First-principles data

dielectric-dependent range-separated hybrid r2SCAN gives Sn-site In in free-standing 1T-SnS₂ single layer (remark: such values missed their lab check) a transition level above valence band (+1/-1) of 1.38 eV, a transition level below conduction band (+1/-1) of 2.21 eV and a transition level relative to the vacuum level (+1/-1) of -6.65 eV.